At the PBE+U level, rhombohedral Gd4 Rh9 Si5 (R-3m) shows a lattice constant a of 5.559 Å and a lattice constant c of 33.84 Å.